Calculations on P2S3 (space group Pnn2, orthorhombic) with r2SCAN+rVV10 yield a crystallographic density D_x of 2.29 g/cm³, a formation energy with respect to competing phases of 32 meV/atom and a cohesive energy (E_coh) of 3.44 eV atom⁻¹.
Calculations on Al8Cu11Ni (space group R-3m, rhombohedral) with DFT (r2SCAN) yield a crystallographic density D_x of 6.47 g/cm³, a formation energy with respect to competing phases of 50 meV/atom, a cohesive energy (E_coh) of 4.05 eV atom⁻¹ and a density of states at the Fermi level of 0.21 per eV per atom.
With r2SCAN+U, we obtain for orthorhombic LaO3V a crystallographic density D_x of 6.50 g/cm³.
Calculations on Lu2MoO6 (space group C2/c, monoclinic) with r2SCAN+U yield a crystallographic density D_x of 8.21 g/cm³ and a formation energy with respect to competing phases of -33 meV/atom.
Calculations on Ag2CdGeTe4 (space group I-42m, tetragonal) with DFT (r2SCAN) yield a crystallographic density D_x of 5.86 g/cm³, a formation energy with respect to competing phases of 1 meV/atom and a cohesive energy (E_coh) of 2.68 eV atom⁻¹.
Calculations on Ga2O3Ta (space group P-31m, trigonal) with r2SCAN+rVV10 yield a crystallographic density D_x of 6.96 g/cm³, a formation energy with respect to competing phases of 204 meV/atom, a cohesive energy (E_coh) of 5.75 eV atom⁻¹ and a density of states at the Fermi level of 0.15 per eV per atom.
Calculations on BaNa2O (space group I4/mmm, tetragonal) with DFT (r2SCAN) yield a crystallographic density D_x of 2.86 g/cm³, a formation energy with respect to competing phases of 26 meV/atom, a cohesive energy (E_coh) of 3.11 eV atom⁻¹ and a density of states at the Fermi level of 0.26 per eV per atom.
Calculations on As4BCuSi2 (space group I-42m, tetragonal) with DFT (r2SCAN) yield a crystallographic density D_x of 4.81 g/cm³, a formation energy with respect to competing phases of 47 meV/atom and a cohesive energy (E_coh) of 3.93 eV atom⁻¹.